Calculated properties

An N atom (in C12H29N3Ta; bonded to 2 C and Ta; one of 2 alike) of the adsorbed product of the step O-H* + Ta(NtBu)(NEt2)3 → O-Ta(NtBu)(NEt2)2* + HNEt2 on a-HfO₂ with OH coverage of 6.7 nm⁻² (coverage 0.84 per nm²) was studied in r2SCAN on r2SCAN+rVV10 geometries (remark: one small patch, and a learned potential made the glass; the product may have lower forms), where its Bader charge of N (ground state) equals -1.26 e, its Bader charge of N (with the core hole, counting its charge) equals -1.20 e, its adsorbate's gain of Bader electrons with the core hole (which overstates the charge transfer) equals 0.14 and its range of the initial-state N 1s shifts over the like atoms (highest less lowest) equals 0.34 eV.
An O atom (neighbours Ga at 1.82 Å (which has 5 O), Ga at 2.07 Å (6 O), In at 2.08 Å (5 O)) in amorphous In-Ga-O with In:Ga = 1:5 (defect-free, quenched sample 1, 1 eV broadening, energy scale calibrated to ZnO's measured peak) was studied in r2SCAN with a full core hole (remark: such values missed their lab check; a learned potential made the glass), where its onset of the O K-edge absorption (where the cross-section reaches 0.25 Mb) equals 531.80 eV, its centroid of the O K-edge absorption (over 528 to 548 eV) equals 538.45 eV, its peak energy of the O K-edge absorption (1st of 2 peaks) equals 533.5 eV and its peak energy of the O K-edge absorption (2nd of 2 peaks) equals 537.6 eV.
gaseous Co(iPr-amd) (name: (N,N'-diisopropylacetamidinato)cobalt) was studied in binary-encounter-Bethe (BEB) theory on G0W0 levels//ωB97X-D3(BJ) (remark: not checked against measurements), where its total electron-impact ionization cross section at 50 eV equals 31.3 Å², its total electron-impact ionization cross section at 70 eV equals 33.3 Å², its total electron-impact ionization cross section at 100 eV equals 32.7 Å², its total electron-impact ionization cross section at 200 eV equals 26.7 Å², its total electron-impact ionization cross section at 500 eV equals 16.2 Å² and its total electron-impact ionization cross section at 1000 eV equals 9.99 Å².
A substitutional Ag dopant (Ag_Si) in Si (charge +1, spin 1, about Cs symmetry, nucleus: Si with 4 Si at 2.35 to 2.36 Å, 6.79 Å from the atom with the most spin, mean of 5 alike) was studied in HSE06 (remark: the ground state is unsure; the isotropic part lacks core polarization), where its isotropic ²⁹Si hyperfine coupling a equals -8.46 MHz and its axial ²⁹Si hyperfine coupling b (A∥ = a + 2b) equals -2.26 MHz.
Sn on Se's site in Ge4SeS3 (P-1) (an ordered alloy) was studied in HSE06 (remark: this charge state isn't settled), where its distance from the Sn atom to its nearest neighbour, Ge (charge +4) equals 2.70 Å, its displacement of the Sn atom from the lattice site (charge +4) equals 1.82 Å, its distance from the Sn atom to its nearest neighbour, Ge (charge 0) equals 2.68 Å, its displacement of the Sn atom from the lattice site (charge 0) equals 0.20 Å, its distance from the Sn atom to its nearest neighbour, Ge (charge -2) equals 2.65 Å and its displacement of the Sn atom from the lattice site (charge -2) equals 0.11 Å.
Within PBEsol, Sn diffusion along the bcc Mo Σ3[11̄0](112) STGB (remark: the same calculation in r2SCAN missed its lab check) is found to have a segregation energy from its most stable site in bulk Mo (negative if bound) of -0.24 eV.
Within ωB97X-D3(BJ), the transition state of the gas-phase insertion SiH(N(CH3)2)3 + SiCl2 → CH3N(CH3)Si(N(CH3)2)(SiHCl2)N(CH3)CH3 (singlet path) is found to have a magnitude of the imaginary frequency of 275 cm-1 and a total Hirshfeld charge on the first reactant's atoms of 0.22 e.
a 3-atom Zn cluster on TiN(111), with a full layer of O in the places of the next N (lowest form found, unreacted with the surface) was studied in PBEsol (remark: the same calculation in r2SCAN+rVV10 missed its lab check; an idealized termination; the flat form isn't level), where its binding energy per atom against isolated adatoms (positive if bound) equals 0.76 eV, its energy to detach one atom as an isolated adatom equals 1.13 eV, its energy per atom relative to the bulk metal equals 0.77 eV and its binding energy per atom against free atoms (positive if bound) equals 0.82 eV.